Calculated properties

InAl2GaO6 (space group R3), +2% biaxial strain in the (0001) plane by GGA-PBE => lattice constant a 5.171 Å, lattice constant c 13.33 Å, density 5.400 g/cm³, mean distance to the nearest neighbour 1.949 Å, shortest distance from O to its first shell of neighbours 1.910 Å, longest distance from O to its first shell of neighbours 2.117 Å